Simulation summary

Formula; Case; Method; Remark; Core-level Si 2p3/2 binding energy (from the vacuum level of the adsorbate-free surface, calibrated to one measured line) [eV]; Core-level Si 2p3/2 binding-energy shift (relative to the substrate's own line) [eV]; Initial-state part of the Si 2p3/2 shift (relative to the substrate's own line) [eV]; Final-state (screening) part of the Si 2p3/2 shift (relative to the substrate's own line) [eV]
Si(100)-(2×1):H with H–Si–Si–H dimers; "surface Si atom (bonded to 3 Si, and to Hf of the adsorbate; 0.2 Å above the adsorbate-free surface's top heavy atom) beside the adsorbed product of the step Si-H* + Hf(MeCp)2Me(OMe) → Si-Hf(MeCp)2(OMe)* + CH4, adsorbed at a surface density of 0.85 × 10¹⁴ per cm²"; r2SCAN ΔSCF on r2SCAN+rVV10 geometries; "its lab check passed, but had no case like this; the product may have lower forms"; 103.54; -0.31; -0.30; -0.01